DFT results

Calculations on an O atom (neighbours Zn at 1.95 Å (which has 5 O), In at 2.02 Å (5 O), In at 2.34 Å (6 O); 1.89 Å from the defect) at an O vacancy (charge +2; the missing O was bonded to 3 In and 1 Ga; nearest metals In at 2.1 Å, In at 2.5 Å, In at 2.5 Å, Ga at 2.8 Å and Ga at 3.7 Å) in amorphous InGaZnO_x (In/Ga/Zn molar ratio 3/2/1) with r2SCAN with a full core hole (remark: such values missed their lab check; a learned potential made the glass) yield a change in oxygen K-edge X-ray absorption onset energy from that of the same atom without the defect of -1.77 eV and an O K-edge XANES centroid shift (same atom, with defect minus without) of -0.53 eV. Calculations on an O atom (neighbours Ga at 1.80 Å (which has 4 O), Ga at 1.85 Å (4 O), Zn at 2.00 Å (4 O); 3.36 Å from the defect) at an O vacancy (charge +2; the missing O was bonded to 2 Ga and 1 Zn; nearest metals Zn at 2.6 Å, Ga at 2.9 Å, Ga at 3.0 Å, Ga at 3.1 Å and Ga at 3.2 Å) in gallium zinc oxide (amorphous, 2 Ga per 1 Zn) with LAK with a full core hole on r2SCAN geometries (remark: such values missed their lab check; a learned potential made the glass) yield a change in oxygen K-edge X-ray absorption onset energy from that of the same atom without the defect of -0.01 eV and an O K-edge XANES centroid shift (same atom, with defect minus without) of -0.06 eV. With LAK with a full core hole on r2SCAN geometries, we obtain for an O atom (of a hydroxyl; neighbours Ga at 1.89 Å (which has 4 O), Ga at 1.97 Å (5 O); H at 0.984 Å; 0.98 Å from the defect) at interstitial H (charge +1; as a hydroxyl; nearest metals Ga at 2.3 Å, Ga at 2.4 Å, In at 2.8 Å, Ga at 2.9 Å and In at 3.0 Å) in amorphous InGaZnO_x (In/Ga/Zn molar ratio 1/2/1) (remark: such values missed their lab check; a learned potential made the glass; includes a lasting rearrangement of the glass) a change in oxygen K-edge X-ray absorption onset energy from that of the same atom without the defect of 1.96 eV and an O K-edge XANES centroid shift (same atom, with defect minus without) of 0.86 eV. Calculations on an O atom (neighbours Ga at 1.84 Å (which has 4 O), In at 2.03 Å (4 O), In at 2.23 Å (4 O); 3.54 Å from the defect) at an O vacancy (charge 0; the missing O was bonded to 1 In and 2 Ga; nearest metals In at 1.6 Å, Ga at 1.7 Å, Ga at 2.4 Å, Ga at 3.2 Å and Ga at 3.7 Å) in indium gallium oxide (amorphous, 1 In per 2 Ga) with LAK with a full core hole on r2SCAN geometries (remark: such values missed their lab check; a learned potential made the glass) yield a change in oxygen K-edge X-ray absorption onset energy from that of the same atom without the defect of -0.80 eV and an O K-edge XANES centroid shift (same atom, with defect minus without) of -0.03 eV. With LAK with a full core hole on r2SCAN geometries, we obtain for an O atom (neighbours Ga at 2.05 Å (which has 5 O), In at 2.16 Å (5 O), In at 2.21 Å (4 O), In at 2.23 Å (5 O); 2.44 Å from the defect) at an O vacancy (charge 0; the missing O was bonded to 2 In and 1 Ga; nearest metals In at 2.4 Å, In at 2.5 Å, Ga at 3.1 Å, Ga at 3.4 Å and In at 3.5 Å) in low-density a-InGaZnO$_4$ (ρ = 5.24 g/cm³) (remark: such values missed their lab check; a learned potential made the glass) a change in oxygen K-edge X-ray absorption onset energy from that of the same atom without the defect of -0.29 eV and an O K-edge XANES centroid shift (same atom, with defect minus without) of -0.08 eV. Calculations on an O atom (neighbours Ga at 1.89 Å (which has 4 O), Ga at 1.89 Å (4 O), In at 2.27 Å (5 O), In at 2.28 Å (6 O); 2.49 Å from the defect) at an O vacancy (charge +2; the missing O was bonded to 3 In and 1 Ga; nearest metals Ga at 2.3 Å, In at 2.6 Å, In at 2.6 Å, In at 2.6 Å and Zn at 2.7 Å) in amorphous InGaZnO_x (In/Ga/Zn molar ratio 4/1/1) with r2SCAN with half a core hole (remark: such values missed their lab check; a learned potential made the glass) yield a change in oxygen K-edge X-ray absorption onset energy from that of the same atom without the defect of -0.56 eV and an O K-edge XANES centroid shift (same atom, with defect minus without) of -0.23 eV. Calculations on an O atom (neighbours Zn at 1.94 Å (which has 4 O), Zn at 1.95 Å (4 O), In at 2.11 Å (5 O); 3.9 Å from the defect) at an O vacancy (charge 0; the missing O was bonded to 1 In and 3 Zn; nearest metals Zn at 1.6 Å, Zn at 2.1 Å, Zn at 2.3 Å, In at 2.6 Å and Zn at 3.3 Å) in indium zinc oxide (amorphous, 1 In per 5 Zn) with r2SCAN with half a core hole (remark: such values missed their lab check; a learned potential made the glass) yield a change in oxygen K-edge X-ray absorption onset energy from that of the same atom without the defect of -0.56 eV and an O K-edge XANES centroid shift (same atom, with defect minus without) of 0.16 eV.